First-principles data

SrNiO2 in P4/mmm by HSE06 => maximum local spin moment 0.002 μ_B
B2InP2Sb in No. 156 by vdW-DF3-opt1 => formation energy from the elements 0.23 eV per atom
PbSn4S5 in R-3m, +2.4% uniaxial strain along [0001], other dimensions held by PET-OMat-S (machine-learned potential) => strain energy per atom 3.322 meV/atom, uniaxial stress (tension positive) 1.765 GPa
AlHf3N in No. 63 by PBEsol => N(E) within ~0.2 eV of EF 0.471 states/eV per atom, polycrystalline shear modulus in the Voigt-Reuss-Hill approximation 104.4 GPa, E_Hill 257.6 GPa, Poisson's ratio (Hill) 0.234, vL (polycrystal) 5.064 km/s, polycrystalline shear wave velocity 2.986 km/s [expt.: AlHf3N (phase not stated): shear modulus 100 GPa (ceramic), Young's modulus 246 GPa (ceramic)]